DFT-r2SCAN run on V₂CP MAX phase(101̄2) slab finished: vacuum work function = 3.63 eV
DFT-r2SCAN run on yttrium platinum antimonide YPt₇Sb₂ (I4/mmm), (118) face finished: vacuum work function = 4.77 eV
r2SCAN+rVV10 run on palladium antimonide Pd₂₀Sb₇ (R3̄), (21̄1̄3) face finished: vacuum work function = 4.81 eV
DFT-r2SCAN run on ScZr₂Co intermetallic (Pnma), (012) face, ISPIN = 1 finished: vacuum work function = 3.55 eV
DFT-PBEsol run on Y12Cu5Sb (Immm), (011) surface finished: vacuum work function = 3.29 eV
DFT-r2SCAN run on Ti₂Ta₂In intermetallic (R3̄m), (0001) face finished: vacuum work function = 4.22 eV
r2SCAN+rVV10 run on CaAl5 (P6/mmm), (11-21) surface finished: vacuum work function = 3.96 eV
DFT-r2SCAN run on LaCoSb2 (P4/nmm), (100) surface finished: vacuum work function = 3.69 eV
DFT-r2SCAN run on Fe5Ni7 (C2/m), (31-2) surface finished: vacuum work function = 4.90 eV
DFT-r2SCAN run on Ni₂Pd intermetallic (Immm), (101) face finished: vacuum work function = 4.77 eV
DFT-r2SCAN run on VFe4Co (P4/mmm), (103) surface finished: vacuum work function = 4.80 eV
DFT-r2SCAN run on Ta₂WSn intermetallic (P4₂/mmc), (001) face finished: vacuum work function = 4.21 eV
r2SCAN+rVV10 run on La₂GeS(001) slab (I4₁/amd) finished: vacuum work function = 3.30 eV
DFT-r2SCAN run on C14 Laves phase Mg₂Cu₃Si(101̄2) slab finished: vacuum work function = 3.52 eV
DFT-r2SCAN run on Sc4SiTe3 (P2/c), (010) surface finished: vacuum work function = 3.49 eV
DFT-r2SCAN run on AuSn2P (R-3m), (10-17) surface finished: vacuum work function = 4.33 eV